Calculated properties

Formula & Space group & Functional & Remark & Formation energy referenced to the R3m phases of Cd$_3$HgSTe$_3$ and Cd$_3$HgSSe$_3$ [meV atom⁻¹] \\
\hline
monoclinic Cd3 Hg1 S1 Se2 Te1 & Cm, No. 8 & revPBE & doubtful: it includes the strain energy of another functional's geometry & 7.644 \\